GdFeO3-type BaZrS3, holes in the valence band | HSE06 with spin–orbit coupling | thermopower at 900 K for a doping level of 1e+18 cm⁻³: 795 μV K⁻¹ | thermopower at 900 K for a doping level of 1e+19 cm⁻³: 597 μV K⁻¹ | thermopower at 900 K for a doping level of 1e+20 cm⁻³: 400 μV K⁻¹ | thermopower at 900 K for a doping level of 1e+21 cm⁻³: 212 μV K⁻¹